Calculated properties

Q: What does r2SCAN+U+rVV10 give for Na2MnI5 [Cm]?
A: The formation energy is -0.93 eV atom⁻¹.

Q: What does r2SCAN+U give for Ba2 Co4 Gd2 O11 [#10]?
A: The formation energy is -2.26 eV atom⁻¹.